Calculated properties

formula & symmetry & system & functional & calculated bandgap [eV] \\
\hline
Ga2Mg2O5 & P63/mmc, no. 194 & lattice fixed to that of Mg2In2O5 & HSE06 & 2.7 \\